{"compound": "monoclinic HfO2", "space_group": "P21/c", "system": "Ti on Hf's site next to a vacancy of O, charge -2, spin 1, on the O site with 4 Hf at a mean 2.20 Å, about C1 symmetry, nucleus: Hf with 7 O at 2.04 to 2.27 Å, 3.37 Å from the atom with the most spin", "method": "HSE06 hybrid DFT", "remark": "hardly checked against measurements for such a metal; the isotropic part lacks core polarization", "smallest-magnitude principal value of the ¹⁷⁷Hf hyperfine tensor [MHz]": 3.08, "intermediate-magnitude principal value of the ¹⁷⁷Hf hyperfine tensor [MHz]": 3.48, "principal component of A(¹⁷⁷Hf) with the largest absolute value [MHz]": 3.60}
{"compound": "HfSiO4", "space_group": "I41/amd", "system": "B on Si's site, charge 0, spin 1/2, about Cs symmetry, nucleus: Hf with 8 O at 2.11 to 2.33 Å, 3.94 Å from the atom with the most spin", "method": "HSE06 hybrid DFT", "remark": "the isotropic part lacks core polarization", "smallest-magnitude principal value of the ¹⁷⁷Hf hyperfine tensor [MHz]": -2.39, "intermediate-magnitude principal value of the ¹⁷⁷Hf hyperfine tensor [MHz]": -2.99, "principal component of A(¹⁷⁷Hf) with the largest absolute value [MHz]": -3.09}
{"compound": "ordered Hf0.5Zr0.5O2", "space_group": "Pc", "system": "H_i-F_O pair, polar orthorhombic phase, Hf and Zr in alternate (001) planes, charge -1, spin 1/2, on the O site with 1 Hf and 2 Zr at a mean 2.11 Å, about C1 symmetry, nucleus: Hf with 7 O at 2.04 to 2.25 Å, 3.45 Å from the atom with the most spin", "method": "HSE06 hybrid DFT", "remark": "hardly checked against measurements for such a metal; this charge is never the stable one; the isotropic part lacks core polarization", "smallest-magnitude principal value of the ¹⁷⁷Hf hyperfine tensor [MHz]": 16.7, "intermediate-magnitude principal value of the ¹⁷⁷Hf hyperfine tensor [MHz]": 17.4, "principal component of A(¹⁷⁷Hf) with the largest absolute value [MHz]": 17.7}
{"compound": "indium gallium zinc oxide", "space_group": "P2/m", "system": "O_i-Hf_In pair, Ga and Zn ordered in rows, charge +2, spin 1/2, on the In site with 6 O at a mean 2.19 Å, about Cs symmetry, nucleus: Hf with 7 O at 2.04 to 2.30 Å, part of the defect, 2.3 Å from the atom with the most spin", "method": "HSE06 hybrid DFT", "remark": "the isotropic part lacks core polarization", "smallest-magnitude principal value of the ¹⁷⁷Hf hyperfine tensor [MHz]": -7.05, "intermediate-magnitude principal value of the ¹⁷⁷Hf hyperfine tensor [MHz]": -7.53, "principal component of A(¹⁷⁷Hf) with the largest absolute value [MHz]": -8.94}
{"compound": "β-trisilicon tetranitride", "space_group": "P63/m", "system": "Hf_Si, charge -1, spin 1/2, about Cs symmetry, nucleus: Hf with 5 N at 2.00 to 2.72 Å, part of the defect and with the most spin", "method": "HSE06 hybrid DFT", "remark": "hardly checked against measurements for such a metal; the orbital term is left out, and may be large; the isotropic part lacks core polarization", "smallest-magnitude principal value of the ¹⁷⁷Hf hyperfine tensor [MHz]": 17.7, "intermediate-magnitude principal value of the ¹⁷⁷Hf hyperfine tensor [MHz]": 20.4, "principal component of A(¹⁷⁷Hf) with the largest absolute value [MHz]": 63.7}